{"compound": "pyrochlore Lu2Pt2O7", "method": "HSE06", "magnetic moment [μB per atom]": 0.00}
{"compound": "Ti3Zn2N", "space_group": "P4_132", "method": "r2SCAN", "magnetic moment [μB per atom]": 0.38}
{"compound": "GaAl35As36", "space_group": "P-3m1", "method": "r2SCAN", "magnetic moment [μB per atom]": 0.00}
{"compound": "thallium tantalum selenide", "space_group": "I-43m", "method": "r2SCAN+rVV10", "magnetic moment [μB per atom]": 0.00}
{"compound": "pyrite-type CdSe2", "space_group": "Pa-3", "method": "r2SCAN+rVV10", "magnetic moment [μB per atom]": 0.00}
{"compound": "LaAl3Ge3", "space_group": "R-3", "method": "r2SCAN", "magnetic moment [μB per atom]": 0.00}
{"compound": "Si4TeS3", "space_group": "Pmn2_1", "method": "r2SCAN+rVV10", "magnetic moment [μB per atom]": 0.00}
{"compound": "Ba2OTe", "space_group": "P4/nmm", "method": "HSE06", "magnetic moment [μB per atom]": 0.00}
{"compound": "Pr2Rh5B4", "space_group": "Fmmm", "method": "r2SCAN", "remark": "4f moments left out", "magnetic moment [μB per atom]": 0.00}
{"compound": "Sr16Cu7FeO28", "space_group": "P1", "method": "HSE06", "remark": "the magnetic order is undecided", "magnetic moment [μB per atom]": 0.06}
{"compound": "CoGeAs", "space_group": "P2_1/c", "method": "r2SCAN", "remark": "the magnetic order is undecided", "magnetic moment [μB per atom]": 0.00}
{"compound": "Y3ZnC3", "space_group": "Pmma", "method": "r2SCAN+D4", "magnetic moment [μB per atom]": 0.00}